First-principles data

TASK gives COS (R3m, rhombohedral) (+1% biaxial strain in the (10-10) plane) (remark: doubtful) a hole conductivity effective mass (directional harmonic mean) of 5.126 m₀.

LAK predicts that Sr3AsClBr2 (P4/mmm, tetragonal) (-1% biaxial strain in the (001) plane) has a hole conductivity effective mass (directional harmonic mean) of 0.444 m₀, a strain energy of 2.407 meV/atom and an average in-plane stress (tensile positive) of -1.004 GPa.